First-principles data

Crystal & Space group & System & experiment & Theory & Remark & Result \\
\hline
HgMgSeTe & R3m & - & - & LAK & doubtful: it includes the strain energy of another functional's geometry & formation energy -0.6 eV/atom \\
Mg$_5$Zn & P2/m & - & - & LAK & doubtful: it includes the strain energy of another functional's geometry & formation energy 0.0 eV/atom \\
tantalum pentoxide & Pmm2 & -1.5% [100] uniaxial strain, lateral dimensions fixed & - & MACE-MPA-0 (machine-learned potential) & doubtful & strain energy 5.626 meV atom⁻¹; uniaxial stress σ (positive in tension) -8.698 GPa \\
Mg$_3$Ag$_2$Te$_4$ & P$\bar{4}$3m & - & - & LAK & - & calculated E$_g$ 1.6 eV \\
Rh3Cu3Al2 & R-3m & at 2 GPa & - & PBE & - & ΔV/V$_0$ -1.379 % \\
HfZr$_2$TiO$_8$ & P$\bar{4}$m2 & - & - & r2SCAN & - & calculated direct band gap 2.712 eV \\
In$_5$N$_2$P$_3$ & Imm2 & uniaxial strain ∥ [100]: -2.25% & - & PBEsol & - & unit-cell parameter a 3.796 Å; lattice parameter b 19.77 Å; c-axis lattice parameter 5.499 Å; density 5.592 g/cm^3; mean nearest-neighbour (NN) spacing 2.307 Å; smallest first-neighbour distance of phosphorus 2.484 Å \\
Zr4WC5 & R-3m & - & - & vdW-DF-C09 & - & calculated E$_g$ 0.0 eV \\
ReMoO$_6$ & P42$_1$2 & - & - & LDA & - & V/N 13 A^3/atom \\
Nb6Zn7 & R-3m & -4.5% biaxial strain in the (0001) plane & - & SevenNet-0 (machine-learned potential) & - & V/N 15 A^3/atom \\
CoNi$_2$Si$_6$ & Immm & uniaxial strain ∥ [010]: -1% & - & PET-MAD-S 1.6 (machine-learned potential) & - & V/N 13 A^3/atom \\
ScGaO$_3$ & R32 & - & - & SevenNet-l3i5 (machine-learned potential) & - & C$_{44}$ 66.63 GPa; Poisson's ratio ν$_H$ in the Hill approximation 0.319; longitudinal sound speed in the polycrystalline material 7.566 km s⁻¹; isotropic aggregate V$_S$ 3.899 km s⁻¹; elastic-constant Debye temperature T$_D$ 584.1 K \\
zinc metastannate & C2/m & - & - & rigid-ion Morse (force field) & without LO-TO splitting & highest optical phonon frequency at Γ 786 1/cm \\
Ba2ZrTiO6 & Fm-3m & - & - & LDA & without LO-TO splitting & highest optical phonon frequency at Γ 803 1/cm \\
Fe3RhN & Pm-3m & -1.6% biaxial strain in the (111) plane & - & r2SCAN & doubtful & strain energy -1.848 meV atom⁻¹; average of the two in-plane principal stresses (tension taken as positive) -1.230 GPa \\
HInO$_2$ & Pmn2$_1$ & uniaxial strain ∥ [001]: +1.5% & - & PBEsol & - & strain energy 1.061 meV atom⁻¹; uniaxial stress σ (positive in tension) 2.495 GPa \\
Ir$_2$Ni$_2$SiGe$_3$ & Pm & (001)-plane biaxial strain: +3% & - & PBE & - & DOS near E$_F$ (about ±0.2 eV) 0.312 states/eV per atom \\
HgAl$_2$Te$_4$ & I$\bar{4}$ & at p = 4 GPa & - & PBEsol & - & calculated direct band gap 1.260 eV \\
MoAl$_2$ & Fm$\bar{3}$m & - & - & EAM (force field) & without LO-TO splitting & highest optical phonon frequency at Γ 178 1/cm \\
RuCo$_3$Si$_8$ & Cmmm & - & - & MS2 & doubtful: it includes the strain energy of another functional's geometry & formation energy -0.2 eV/atom \\
TaVCN & Cm & - & - & PET-MAD-S 1.6 (machine-learned potential) & - & V/N 10 A^3/atom \\
Ca$_3$Hf$_3$Al$_2$C$_2$ & P$\bar{4}$m2 & uniaxial strain ∥ [110]: +0.5% & - & PBE & - & V/N 21 A^3/atom \\
CaGeCO & R3m & - & - & PBEsol & - & V/N 17 A^3/atom \\
TiC & Fm-3m & on the lattice of VC & unstrained TiC (Fm-3m): shear modulus = 186 GPa (single crystal, 298 K, carbon-deficient, C/Ti 0.91), Young's modulus = 462 GPa (298 K), C12 = 110 GPa (single crystal); unstrained TiC (halite, Fm-3m): C11 = 513 GPa (single crystal), C44 = 178 GPa (single crystal) & PBE & - & DOS near E$_F$ (about ±0.2 eV) 0.137 states/eV per atom; VRH shear modulus G 237.0 GPa; E$_{VRH}$ 593.4 GPa; C$_{11}$ 837.1 GPa; C$_{12}$ 179.0 GPa; C$_{44}$ 189.8 GPa \\